[DFT (LDA)] tetragonal AgIn (P4/mmm, #123), +3.6% (001) biaxial strain: electronic density of states near the Fermi level (within about 0.2 eV) = 0.355 states/eV per atom, average in-plane stress (tensile positive) = 2.845 GPa
[DFT (r2SCAN)] monoclinic Pt3NiGeSi3 (Pm, #6), uniaxial strain ε = +1% along [100]: electronic density of states near the Fermi level (within about 0.2 eV) = 0.257 states/eV per atom
[DFT-PBEsol] Sn2GeSi (Cm): electronic density of states near the Fermi level (within about 0.2 eV) = 0.372 states/eV per atom, average electron speed at the Fermi level = 9.321 10⁵ m/s
[rSCAN] hexagonal TiOsP (P-62m, #189), -3% biaxial strain parallel to (10-10), zero out-of-plane strain (remark: doubtful: the average over energy may be far from the value at the Fermi level itself, and can even change the other way): electronic density of states near the Fermi level (within about 0.2 eV) = 0.640 states/eV per atom
[DFT (r2SCAN)] rhombohedral chromium(III) selenide (R-3, #148), +2.4% biaxial strain parallel to (0001), zero out-of-plane strain (remark: doubtful): electronic density of states near the Fermi level (within about 0.2 eV) = 0.070 states/eV per atom, spin polarization near the Fermi level = 90.56 %
[DFT (r2SCAN)] tetragonal PtNiCo2 (P4mm, #99): electronic density of states near the Fermi level (within about 0.2 eV) = 0.809 states/eV per atom, average electron speed at the Fermi level = 3.206 10⁵ m/s, spin polarization near the Fermi level = -69.08 %, maximum local spin moment = 2.050 μ_B
[DFT (LDA)] hexagonal SnGe (P63/mmc, #194): electronic density of states near the Fermi level (within about 0.2 eV) = 0.538 states/eV per atom, energy relative to the P3m1 phase = 81.96 meV per atom
[DFT-PBE] Bi2RuFeO6 (R3), +1.6% biaxial strain in the (0001) plane: electronic density of states near the Fermi level (within about 0.2 eV) = 0.732 states/eV per atom, spin polarization near the Fermi level = 25.69 %, maximum local spin moment = 3.682 μ_B, E(ε) − E(0) = 4.504 meV per atom, average in-plane stress (tensile positive) = 3.520 GPa
[DFT-PBEsol] trigonal CdCuO2 (P3m1, #156), uniaxial strain ε = +2.4% along [0001] (remark: doubtful): electronic density of states near the Fermi level (within about 0.2 eV) = 0.651 states/eV per atom, maximum local spin moment = 0.452 μ_B
[DFT-PBE] monoclinic ZrTi3Si3Ge (Pm, #6), -1.5% (010) biaxial strain: electronic density of states near the Fermi level (within about 0.2 eV) = 0.275 states/eV per atom, E(ε) − E(0) = 5.771 meV per atom, average in-plane stress (tensile positive) = -4.064 GPa
[PW91] trigonal WCo2 (P-3m1, #164): electronic density of states near the Fermi level (within about 0.2 eV) = 1.341 states/eV per atom, average electron speed at the Fermi level = 2.799 10⁵ m/s, spin polarization near the Fermi level = -40.52 %, maximum local spin moment = 1.250 μ_B
[DFT-PBE] orthorhombic Sb2TiFeO6 (Pmm2, #25) (remark: not the ground state): electronic density of states near the Fermi level (within about 0.2 eV) = 0.183 states/eV per atom, spin polarization near the Fermi level = -81.59 %, maximum local spin moment = 3.752 μ_B
[DFT-PBE] Ni2MnGa (Fm-3m), +1% biaxial strain in the (001) plane, other dimensions held: electronic density of states near the Fermi level (within about 0.2 eV) = 0.702 states/eV per atom, average electron speed at the Fermi level = 4.168 10⁵ m/s, spin polarization near the Fermi level = -33.53 %, maximum local spin moment = 3.337 μ_B, E(ε) − E(0) = 2.189 meV per atom, average in-plane stress (tensile positive) = 3.020 GPa [experiment: unstrained Ni2MnGa (L2_1, Fm-3m): ordered moment = 2.74 μB (for Mn, extrapolated to 0 K by fit, polarised neutron scattering)]
[WC] InAl3 (P-6m2), on the lattice of CdAl3 (remark: doubtful): electronic density of states near the Fermi level (within about 0.2 eV) = 0.415 states/eV per atom, average electron speed at the Fermi level = 11.99 10⁵ m/s
[DFT (LDA)] trigonal CoAuCu2Sn4 (P3m1, #156): electronic density of states near the Fermi level (within about 0.2 eV) = 0.446 states/eV per atom
[PBE+D3(BJ)] HfSeTe (P3m1), +2% uniaxial strain along [11-20]: electronic density of states near the Fermi level (within about 0.2 eV) = 0.221 states/eV per atom, E(ε) − E(0) = 2.974 meV per atom, uniaxial stress σ (positive in tension) = 1.762 GPa
[DFT-PBEsol] tetragonal barium iron niobate (P4/mmm, #123) (remark: not the ground state): electronic density of states near the Fermi level (within about 0.2 eV) = 0.262 states/eV per atom, spin polarization near the Fermi level = -41.13 %, maximum local spin moment = 3.254 μ_B
[DFT (r2SCAN)] trigonal TaSiC2 (P3m1, #156): electronic density of states near the Fermi level (within about 0.2 eV) = 0.188 states/eV per atom
[r2SCAN+D3(BJ)+SOC] orthorhombic aluminum antimonide (Cmcm, #63), uniaxial strain ε = +3% along [010] (remark: doubtful: it relaxed to a cell whose proportions differ from the given one's by over 8%): electronic density of states near the Fermi level (within about 0.2 eV) = 0.382 states/eV per atom, E(ε) − E(0) = 1.880 meV per atom, uniaxial stress σ (positive in tension) = 1.133 GPa
[DFT-PBE] tetragonal TiVZn6 (P4/mmm, #123), uniaxial strain ε = +1% along [110]: electronic density of states near the Fermi level (within about 0.2 eV) = 0.668 states/eV per atom, E(ε) − E(0) = 0.604 meV per atom, uniaxial stress σ (positive in tension) = 1.320 GPa
[DFT-PBE] rhombohedral PdAuAgBi (R-3m, #166): electronic density of states near the Fermi level (within about 0.2 eV) = 0.322 states/eV per atom
[DFT (LDA)] hexagonal SnWS2Se2 (P-6m2, #187): electronic density of states near the Fermi level (within about 0.2 eV) = 0.282 states/eV per atom
[DFT-PBEsol] monoclinic Ni3Sn4 (C2/m, #12), uniaxial strain ε = -0.5% along [001]: electronic density of states near the Fermi level (within about 0.2 eV) = 0.408 states/eV per atom, E(ε) − E(0) = 0.197 meV per atom, uniaxial stress σ (positive in tension) = -0.685 GPa
[DFT-PBEsol] cubic YScAuGa (F-43m, #216): electronic density of states near the Fermi level (within about 0.2 eV) = 0.783 states/eV per atom, average electron speed at the Fermi level = 3.342 10⁵ m/s
[r2SCAN+D3(BJ)] Hf2S2SeTe (P3m1), on the lattice of Mo2S2SeTe: electronic density of states near the Fermi level (within about 0.2 eV) = 0.576 states/eV per atom
[BLYP] tetragonal PtNiCu6 (P4/mmm, #123), +4.5% (001) biaxial strain: electronic density of states near the Fermi level (within about 0.2 eV) = 0.457 states/eV per atom
[vdW-DF-cx] monoclinic AgInCuSn (Pm, #6), +2.4% (001) biaxial strain: electronic density of states near the Fermi level (within about 0.2 eV) = 0.350 states/eV per atom
[DFT-PBEsol] AuTe2Cl (Cmcm), at 1.5 GPa (remark: doubtful): electronic density of states near the Fermi level (within about 0.2 eV) = 0.088 states/eV per atom
[DFT-PBEsol] TaMoSe3Te, sheet, -1% biaxial strain in its plane: electronic density of states near the Fermi level (within about 0.2 eV) = 0.642 states/eV per atom, E(ε) − E(0) = 1.695 meV per atom, average in-plane stress σ2D (+ tensile, − compressive) = -0.749 N/m
[PBE+D4] In3AlAsSb3 (R3m): electronic density of states near the Fermi level (within about 0.2 eV) = 0.488 states/eV per atom
[AM05] tetragonal Ba2ZrRuO6 (P4/mmm, #123) (remark: not the ground state): electronic density of states near the Fermi level (within about 0.2 eV) = 0.480 states/eV per atom, spin polarization near the Fermi level = 3.03 %, maximum local spin moment = 0.193 μ_B
[LAK] NiIn2SnO6 (P-6m2), +3.6% biaxial strain in the (0001) plane, other dimensions held: electronic density of states near the Fermi level (within about 0.2 eV) = 0.156 states/eV per atom